Compound & Symmetry & Theory & Result \\
\hline
Mn$_2$FeP$_2$ & P$\bar{4}$m2 & r2SCAN meta-GGA & net moment 0.81 μB/atom \\
NaCu$_4$S$_4$ & P$\bar{3}$m1 & r2SCAN, from the optical spectrum & plasma energy of the free electrons 2.89 eV \\